| compound | space group | system | method | remark | result | experimental value |
|---|---|---|---|---|---|---|
| Na₂Cu₁₇ | #129 | - | r²SCAN+rVV10 | - | density ρ 7.07 g/cc; formation energy with respect to competing phases 40 meV atom⁻¹; cohesive energy (E_coh) 3.78 eV atom⁻¹; total DOS at the Fermi energy 0.34 per eV per atom | - |
| ScGe₂(041) surface | #63 | - | r2SCAN | - | vacuum work function 4.49 eV | - |
| AgCu3I4 | R3m | (11-23) surface | r2SCAN | - | surface energy 0.14 J m-2 | - |
| V3Te4 | C2/m | - | r²SCAN+rVV10 | the magnetic order is undecided | maximum magnetic moment on an individual atom 2.15 Bohr magnetons; Js 0.00 T; spin polarization ratio at the Fermi energy (absolute value) 0.00 %; ferromagnetic stabilization energy relative to the lowest competing magnetic order -3 meV per magnetic atom | - |
| Pt₃Ga₂Si₄(102) surface | #139 | - | r2SCAN | - | surface energy 1.09 J m-2 | - |
| Rh₄Sb₃Te₅ | #146 | - | r2SCAN | - | V/N 22.5 A^3/atom | - |
| Nb₅Bi₂ | #139 | - | r2SCAN | - | density ρ 9.45 g/cc; formation energy with respect to competing phases 27 meV atom⁻¹; cohesive energy (E_coh) 5.27 eV atom⁻¹; total DOS at the Fermi energy 0.74 per eV per atom | - |
| YCo₄B₄(001) surface | #137 | - | RPBE | - | RPBE adsorption energy of H -0.81 eV; RPBE adsorption energy of S -2.78 eV; difference in energy of adsorption (H minus S) at the GGA-RPBE level 1.97 eV | - |
| Heusler Co₂MnGe | - | - | r2SCAN | - | net magnetic moment μ 1.25 μ_B/atom | saturation moment per atom = 1.27 μB (magnetisation measurement) |
| Th₉In₂As₈ | #166 | - | r2SCAN | - | formation enthalpy -1.38 eV atom⁻¹ | - |
| Zn₄GeTe₅ | #156 | - | DD-RSH-CAM with spin-orbit coupling | - | calculated DD-RSH-CAM Eg(min. direct) − Eg(fundamental) 0.28 eV | - |
| Ta3S | P4/nmm | - | r²SCAN+D4 | - | net magnetic moment μ 0.00 μ_B/atom | - |
| TiNiRh₂ | #123 | - | r2SCAN | the magnetic order is undecided | net magnetic moment μ 0.00 μ_B/atom | - |
| Sr₅Mg₂₄Ge₁₈ | #65 | - | LDA | - | V/N 21.9 A^3/atom | - |
| Cs₆SbTe₅O₁₁F₇ | #2 | - | r²SCAN+rVV10 | - | self-trapped hole level depth 2.63 eV; EST(h⁺) 1.07 eV | - |
| Ir₅Al₈ | #221 | - | r2SCAN | - | net magnetic moment μ 0.00 μ_B/atom | - |